According to MACE-MPA-0+D3(BJ) (machine-learned potential), Sb$_2$OS$_2$ (Cmc2$_1$, orthorhombic) has a formation energy per atom of -0.7 eV/atom. According to DFT-LDA, TeS$_2$ (C2, monoclinic) (+3.6% biaxial strain in the (100) plane, other dimensions held) has a calculated electronic band gap of 0.8 eV.